When the gas-phase reaction Hf(CH3O)3Cp + Si(OH)(CH3)(OSiH3)2 → Hf(OSi(CH3)(OSiH3)2)(CH3O)3 + CpH (second reactant: a molecular model of a silanol beside a methyl; surface modeled: a low-k organosilicate) is calculated with ωB97X-D3(BJ), the Hf-C distance (reacting bond in the first reactant) is 2.51 Å, the Hf-C Mayer bond order (reacting bond in the first reactant) is 1.56, the Hirshfeld charge on the Hf in the first reactant is 0.73 e, the H-O distance (reacting bond in the second reactant) is 0.96 Å and the H-O Mayer bond order (reacting bond in the second reactant) is 0.93.